Calculated properties

the gas-phase ligand exchange CuI + Al(C2H5)3 → Cu(C2H5) + Al(C2H5)2I by ωB97X-D3(BJ) => Cu–I bond distance (reacting bond, first reactant) 2.37 angstrom, MBO of the reacting Cu–I bond in reactant 1 1.04, q_Hirshfeld(Cu) in the first reactant 0.36 e, length of the aluminum–carbon bond that reacts in the second reactant 1.96 angstrom, Mayer bond index for the Al-C bond that reacts in the second reactant 1.03, Al Hirshfeld charge (reactant 2) 0.57 e